DFT results

zinc tin nitride in Pmc2_1, #26 (temperature: 50) was studied in PET-MAD, anharmonic (SCPH), on a structure that the potential relaxed and DFT didn't, where its static ω_min in the supercell (SCPH, ML potential, T = 50 K) equals 69 cm⁻¹, its static frequency of the softest cell-doubling mode at 50 K (SCPH, machine-learned potential) equals 69 cm⁻¹, its lowest static optical phonon frequency at Γ (SCPH, ML potential, 50 K) equals 89 cm⁻¹, its anharmonicity metric σA (MLFF-based SCPH, T = 50 K) equals 0.18, its SCPH atomic volume at 50 K using a machine learning interatomic potential equals 13.53 Å³ per atom and its vibrational contribution to the free energy at 50 K by SCPH with a machine-learned force field (MLFF) equals 66.1 meV atom⁻¹.